First-principles data

In₂SnCl₄ (C2/m, no. 12) by DFT-HSE06 => theoretical smallest direct gap 2.862 eV
CdZn3S3Se (Cm), on the lattice of MgZn3S3Se by DD-r²SCANH => theoretical smallest direct gap 3.119 eV
Be2CuAlTe4 (I-42m) by TASK => theoretical smallest direct gap 2.660 eV
Ag₄Ge₂S₄TeSe (Cm, no. 8) by GW (G0W0@r²SCAN) => theoretical smallest direct gap 1.304 eV
scheelite-type BaWO4 (I41/a), -3.6% uniaxial strain along [001], other dimensions held by DFT (LDA) => theoretical smallest direct gap 4.673 eV
Zr₂HfS₂Se₄ (P3m1, no. 156), on the lattice of Zr2TiS2Se4 by MS-PBEl => theoretical smallest direct gap 1.104 eV
Rb3Cl2Br (P-3m1), on the lattice of K3Cl2Br by GW (G0W0@PBE) => theoretical smallest direct gap 7.564 eV
ZrS2Br2 (C2/m) by CAM-B3LYP => theoretical smallest direct gap 5.336 eV
K₃TeF (Pm3̄m, no. 221) by GW (G0W0@LDA) => theoretical smallest direct gap 3.899 eV
Pb₆CdSnS₈ (P2/m, no. 10) by DFT-PBEsol (remark: doubtful: the gap is so narrow that the bands may be crossed or inverted) => theoretical smallest direct gap 0.094 eV
AlB₄N₃P₂ (R3m, no. 160) by GW (G0W0@HSE06) => theoretical smallest direct gap 2.804 eV, median energy of the optical transitions 9.213 eV
Ga3Al2P2Sb3 (I-4m2) by DFT-HSE06 => theoretical smallest direct gap 0.921 eV
KAs₄N₃O₆ (P6/mmm, no. 191) by DFT (LDA) => theoretical smallest direct gap 3.227 eV
C₁₄H₁₄N₄S₆ (P1̄, no. 2) by rVV10 => theoretical smallest direct gap 0.253 eV
AgCdSbS₄ (I4̄, no. 82) by DFT-HSE06 => theoretical smallest direct gap 2.445 eV, hole mass (harmonic mean over directions) 0.959 m_e
In₃Al₂Sb₂As₃ (Imm2, no. 44), +3% biaxial strain in the (010) plane by DFT-r2SCAN (remark: doubtful: the gap is so narrow that the bands may be crossed or inverted) => theoretical smallest direct gap 0.075 eV